Simulation summary

Q: What does DFT (PBEsol) give for cubic ScAgZnAl (space group F-43m, No. 216)?
A: The ΔE_f is -0.36 eV atom⁻¹.

Q: What does HSE06 hybrid DFT give for orthorhombic MgYNO (space group Pmc21, No. 26)?
A: The calculated electronic band gap is 2.61 eV.

Q: What does HSE06 hybrid DFT give for hexagonal CaAuSb (space group P63mc, No. 186) (+2.4% uniaxial strain along [1-100])?
A: The average DOS within approximately ±0.2 eV of the Fermi level is 0.014 states/eV per atom, the elastic strain energy is 4.169 meV atom⁻¹ and the applied uniaxial stress (σ > 0 for tension) is 2.147 GPa.

Q: What does MS2 give for orthorhombic Zn3Se2S (space group Cmc21, No. 36) (remark: doubtful: it includes the strain energy of another functional's geometry)?
A: The ΔE_f is -0.69 eV atom⁻¹.